| formula | case | method | shortest Na–Sb separation, defect charge -1 [Å] | Na off-site displacement, q = -1 [Å] | shortest Na–Sb separation, defect charge -2 [Å] | Na off-site displacement, q = -2 [Å] |
|---|---|---|---|---|---|---|
| AlSb | sodium at the aluminum position | r2SCAN+rVV10 | 2.81 | 0.76 | 2.74 | 0.63 |